Computed values

At the PBEsol level, tantalum on the titanium site (TaTi) in Fe2O5Ti [C2/c, No. 15] (substituted fraction x = 1/4) (remark: doubtful) shows a cell spin magnetic moment of 0.338 μ_B and a max. atomic spin moment ms of 3.464 μ_B.